Simulation summary

Task: estimate the r2SCAN+rVV10 result for triclinic TaTe₄I (P1̄, #2).
Answer: monolayer electron affinity 4.61 eV, vertical distance between the top and bottom atoms of a layer 4.49 angstrom, bulk interlayer spacing 6.83 angstrom and distance of closest approach between atoms of different layers 3.82 angstrom

Q: What does r2SCAN+rVV10 give for PdSb2S4 (P21/c)?
A: The monolayer electron affinity is 4.04 eV, the vertical distance between the top and bottom atoms of a layer is 2.50 angstrom, the lattice strain on going from bulk to free-standing monolayer is -1.7 %, the bulk interlayer spacing is 4.34 angstrom and the distance of closest approach between atoms of different layers is 3.32 angstrom.

Task: estimate the r2SCAN+rVV10 result for monoclinic BeBrF (P2₁/c, #14).
Answer: monolayer electron affinity 1.32 eV, vertical distance between the top and bottom atoms of a layer 4.35 angstrom, bulk interlayer spacing 6.90 angstrom and distance of closest approach between atoms of different layers 3.88 angstrom

Task: estimate the r2SCAN+rVV10 result for triclinic Cd(H₂PO₃)₂·H₂O (P1̄, #2).
Answer: monolayer electron affinity 1.31 eV, vertical distance between the top and bottom atoms of a layer 7.02 angstrom, bulk interlayer spacing 6.54 angstrom and distance of closest approach between atoms of different layers 1.60 angstrom

Q: What does r2SCAN+rVV10 give for monoclinic AgIrBr₄ (C2/m, #12)?
A: The monolayer electron affinity is 4.56 eV, the vertical distance between the top and bottom atoms of a layer is 2.84 angstrom, the bulk interlayer spacing is 5.71 angstrom and the distance of closest approach between atoms of different layers is 3.59 angstrom.

Q: What does r2SCAN+rVV10 give for monoclinic PtTiSe₄ (P2/m, #10)?
A: The monolayer electron affinity is 5.14 eV, the vertical distance between the top and bottom atoms of a layer is 3.02 angstrom, the bulk interlayer spacing is 5.97 angstrom and the distance of closest approach between atoms of different layers is 3.65 angstrom.

Q: What does r2SCAN+rVV10 give for rhombohedral TeSe₂ (R3̄m, #166)?
A: The monolayer electron affinity is 5.06 eV, the vertical distance between the top and bottom atoms of a layer is 3.32 angstrom, the lattice strain on going from bulk to free-standing monolayer is -0.2 %, the bulk interlayer spacing is 6.18 angstrom and the distance of closest approach between atoms of different layers is 3.64 angstrom.

Task: estimate the r2SCAN+rVV10 result for triclinic C₈H₈Cu₃I₃N₆S (P1̄, #2).
Answer: monolayer electron affinity 1.94 eV, vertical distance between the top and bottom atoms of a layer 13.62 angstrom, bulk interlayer spacing 10.79 angstrom and distance of closest approach between atoms of different layers 2.35 angstrom

Q: What does r2SCAN+rVV10 give for triclinic PdTeI₂ (P1̄, #2)?
A: The monolayer electron affinity is 5.21 eV, the vertical distance between the top and bottom atoms of a layer is 7.30 angstrom, the bulk interlayer spacing is 8.62 angstrom and the distance of closest approach between atoms of different layers is 3.79 angstrom.

Task: estimate the r2SCAN+rVV10 result for triclinic diiodine hexaoxide (IO₃) (P1̄, #2).
Answer: monolayer electron affinity 5.66 eV, vertical distance between the top and bottom atoms of a layer 2.50 angstrom, bulk interlayer spacing 4.75 angstrom and distance of closest approach between atoms of different layers 2.82 angstrom

Task: estimate the r2SCAN+U+rVV10 result for triclinic CrSb₂F₁₂ (P1̄, #2).
Answer: monolayer electron affinity 5.50 eV, net moment μ_net of the free-standing layer 4 μB per formula unit, vertical distance between the top and bottom atoms of a layer 7.29 angstrom, bulk interlayer spacing 8.12 angstrom and distance of closest approach between atoms of different layers 2.77 angstrom

Task: estimate the r2SCAN+rVV10 result for monoclinic ThSe₂Br₂ (C2/m, #12).
Answer: monolayer electron affinity 3.90 eV, vertical distance between the top and bottom atoms of a layer 4.46 angstrom, bulk interlayer spacing 6.65 angstrom and distance of closest approach between atoms of different layers 3.54 angstrom

Q: What does r2SCAN+U+rVV10 give for monoclinic iron(II) perrhenate (FeRe₂O₈) (C2/m, #12)?
A: The monolayer electron affinity is 4.88 eV, the net moment μ_net of the free-standing layer is 4 μB per formula unit, the vertical distance between the top and bottom atoms of a layer is 6.68 angstrom, the bulk interlayer spacing is 5.53 angstrom and the distance of closest approach between atoms of different layers is 2.89 angstrom.

Q: What does r2SCAN+rVV10 give for trigonal Li₂SnCl₆ (P3̄1m, #162)?
A: The monolayer electron affinity is 4.60 eV, the vertical distance between the top and bottom atoms of a layer is 2.78 angstrom, the lattice strain on going from bulk to free-standing monolayer is 0.2 %, the bulk interlayer spacing is 5.90 angstrom and the distance of closest approach between atoms of different layers is 3.72 angstrom.

Task: estimate the r2SCAN+rVV10 result for triclinic WP₄O₁₃ (P1̄, #2).
Answer: monolayer electron affinity 7.24 eV, vertical distance between the top and bottom atoms of a layer 6.52 angstrom, bulk interlayer spacing 5.77 angstrom and distance of closest approach between atoms of different layers 2.80 angstrom

Task: estimate the r2SCAN+rVV10 result for rhombohedral chromium germanium telluride (CrGeTe₃) (R3̄, #148).
Answer: monolayer electron affinity 4.47 eV, net moment μ_net of the free-standing layer 3 μB per formula unit, vertical distance between the top and bottom atoms of a layer 3.46 angstrom, lattice strain on going from bulk to free-standing monolayer -0.3 %, bulk interlayer spacing 6.92 angstrom and distance of closest approach between atoms of different layers 4.11 angstrom

Q: What does r2SCAN+rVV10 give for FrHCl6 (C2/m)?
A: The monolayer electron affinity is 4.32 eV, the vertical distance between the top and bottom atoms of a layer is 7.06 angstrom, the bulk interlayer spacing is 7.95 angstrom and the distance of closest approach between atoms of different layers is 3.06 angstrom.

Q: What does r2SCAN+rVV10 give for monoclinic TlYI₄ (C2/m, #12)?
A: The monolayer electron affinity is 3.87 eV, the vertical distance between the top and bottom atoms of a layer is 3.61 angstrom, the bulk interlayer spacing is 6.78 angstrom and the distance of closest approach between atoms of different layers is 4.13 angstrom.

Task: estimate the r2SCAN+rVV10 result for CaHI (P4/nmm).
Answer: monolayer electron affinity 2.49 eV, vertical distance between the top and bottom atoms of a layer 5.61 angstrom, lattice strain on going from bulk to free-standing monolayer -0.2 %, bulk interlayer spacing 8.77 angstrom and distance of closest approach between atoms of different layers 4.27 angstrom

Task: estimate the r2SCAN+rVV10 result for hexagonal zirconium diselenide (ZrSe₂) (P6̄m2, #187) (layer: kind 3 of 3).
Answer: monolayer electron affinity 5.15 eV, vertical distance between the top and bottom atoms of a layer 3.13 angstrom, lattice strain on going from bulk to free-standing monolayer 1.4 %, bulk interlayer spacing 6.42 angstrom and distance of closest approach between atoms of different layers 3.79 angstrom

Task: estimate the r2SCAN+U+rVV10 result for monoclinic Tl₂NiI₄Br₂ (C2/m, #12).
Answer: monolayer electron affinity 5.47 eV, vertical distance between the top and bottom atoms of a layer 3.95 angstrom, bulk interlayer spacing 6.86 angstrom and distance of closest approach between atoms of different layers 3.77 angstrom

Task: estimate the r2SCAN+rVV10 result for orthorhombic ThBrCl₃ (Cmcm, #63).
Answer: monolayer electron affinity 4.33 eV, vertical distance between the top and bottom atoms of a layer 7.13 angstrom, bulk interlayer spacing 6.91 angstrom and distance of closest approach between atoms of different layers 3.69 angstrom

Task: estimate the r2SCAN+rVV10 result for monoclinic Pb₃(BO₃)₂ (C2/m, #12).
Answer: monolayer electron affinity 1.98 eV, vertical distance between the top and bottom atoms of a layer 6.85 angstrom, bulk interlayer spacing 9.59 angstrom and distance of closest approach between atoms of different layers 2.93 angstrom

Task: estimate the r2SCAN+U+rVV10 result for orthorhombic MnMoTeO₆ (P2₁2₁2, #18).
Answer: monolayer electron affinity 4.76 eV, vertical distance between the top and bottom atoms of a layer 7.64 angstrom, bulk interlayer spacing 8.88 angstrom and distance of closest approach between atoms of different layers 2.88 angstrom

Q: What does r2SCAN+rVV10 give for KH2At (P21/m) (remark: The exfoliation energy lies outside the usual range, so it may be wrong)?
A: The monolayer electron affinity is 1.48 eV, the vertical distance between the top and bottom atoms of a layer is 9.25 angstrom, the bulk interlayer spacing is 9.40 angstrom and the distance of closest approach between atoms of different layers is 2.48 angstrom.

Q: What does r2SCAN+rVV10 give for SnAs2Se4 (R-3m)?
A: The monolayer electron affinity is 4.75 eV, the vertical distance between the top and bottom atoms of a layer is 10.02 angstrom, the lattice strain on going from bulk to free-standing monolayer is -0.4 %, the bulk interlayer spacing is 12.82 angstrom and the distance of closest approach between atoms of different layers is 3.62 angstrom.

Q: What does r2SCAN+rVV10 give for orthorhombic PuI₂Cl (Immm, #71)?
A: The monolayer electron affinity is 5.12 eV, the net moment μ_net of the free-standing layer is 5 μB per formula unit, the vertical distance between the top and bottom atoms of a layer is 4.33 angstrom, the bulk interlayer spacing is 6.59 angstrom and the distance of closest approach between atoms of different layers is 4.21 angstrom.

Q: What does r2SCAN+rVV10 give for rhombohedral Bi₂Po₂Se (R3̄m, #166)?
A: The monolayer electron affinity is 4.27 eV, the vertical distance between the top and bottom atoms of a layer is 7.33 angstrom, the lattice strain on going from bulk to free-standing monolayer is -0.5 %, the bulk interlayer spacing is 10.33 angstrom and the distance of closest approach between atoms of different layers is 3.95 angstrom.

Q: What does r2SCAN+rVV10 give for orthorhombic PaO₂Br (Cmcm, #63)?
A: The monolayer electron affinity is 5.09 eV, the vertical distance between the top and bottom atoms of a layer is 7.55 angstrom, the lattice strain on going from bulk to free-standing monolayer is 0.0 %, the bulk interlayer spacing is 10.12 angstrom and the distance of closest approach between atoms of different layers is 3.88 angstrom.

Task: estimate the r2SCAN+rVV10 result for tetragonal CaAu₂F₁₂ (P4̄m2, #115).
Answer: monolayer electron affinity 7.87 eV, vertical distance between the top and bottom atoms of a layer 7.05 angstrom, lattice strain on going from bulk to free-standing monolayer -2.2 %, bulk interlayer spacing 6.47 angstrom and distance of closest approach between atoms of different layers 2.66 angstrom

Task: estimate the r2SCAN+rVV10 result for rhombohedral Sb₂SiTe₄ (R3̄m, #166).
Answer: monolayer electron affinity 4.13 eV, vertical distance between the top and bottom atoms of a layer 10.75 angstrom, lattice strain on going from bulk to free-standing monolayer -0.3 %, bulk interlayer spacing 13.76 angstrom and distance of closest approach between atoms of different layers 3.89 angstrom

Task: estimate the r2SCAN+rVV10 result for BN (Fmm2).
Answer: monolayer electron affinity 0.85 eV, vertical distance between the top and bottom atoms of a layer 0 angstrom, bulk interlayer spacing 3.29 angstrom and distance of closest approach between atoms of different layers 3.37 angstrom